compound & case & functional & remark & average effective coordination number of Zr & mean Zr–ligand bond length [angstrom] & average q$_{Bader}$(Zr) [e] & average change in host bond vectors far from the dopant sites [angstrom] \\
\hline
vacuum-separated HfO$_2$ (101) slab containing 6 cation planes and constructed from the tetragonal structure (space group P42/nmc) & indexed on a 3.6 × 3.6 × 5.2 Å cell, bare, doped with 1 Zr for Hf per 45 Å² cell, dopants in the second cation layer & r2SCAN+rVV10 & not checked against measurements; the doped film is only metastable & 7.2 & 2.168 & 2.70 & 0.01 \\